According to r2SCAN+rVV10//rev-vdW-DF2, BC on Al-terminated θ-CuAl$_{2}$(001) (remark: the same calculation in rev-vdW-DF2 missed its lab check) has an E$_{form}$ (ref. BH$_{3}$(g), CH$_{4}$(g), H$_{2}$(g)) of 1.12 eV.
At the optB88-vdW//rev-vdW-DF2 level, NH$_{2}$ on O/Mo(110) at an O precoverage of 10.7 atoms/nm² (surface cell area 1.12 nm²) (remark: the same calculation in rev-vdW-DF2 missed its lab check on clean surfaces; the layer has a lower arrangement that the search missed) shows a ΔE$_{f}$ [NH$_{3}$(g)/H$_{2}$(g) reference] of -1.18 eV and a ΔΔE_ads vs. clean surface (positive = weaker binding) of 0.08 eV.
At the r2SCAN level, an interstitial N2 molecule in amorphous In-Ga-Zn oxide (In:Ga:Zn = 2:1:1) (at a site beside a void where it rests at charge 0 as an N2 molecule, with N bonded to Zn at 2.40 Å, and N bonded to no metal, Fermi level at the conduction band minimum, against N2 gas) (remark: a learned potential made the glass; not checked against measurements; without dispersion; one site in one model) shows an E^f (q = 0) of 1.24 eV.
At the optB88-vdW//rev-vdW-DF2 level, adsorbed CH$_{3}$CC on Al-terminated Al$_{3}$Ti(110) (remark: the same calculation in rev-vdW-DF2 missed its lab check) shows a ΔE$_{f}$ [CH$_{4}$(g)/H$_{2}$(g) reference] of 3.41 eV.